First-principles data

r²SCAN+rVV10 predicts that the HNMe2 + clean TiC(100) adsorption system (coverage 0.82 per nm², intact) has a shortest adsorbate–surface N–Ti distance of 2.35 Å and a largest Δr(C–N) upon adsorption of 0.016 Å.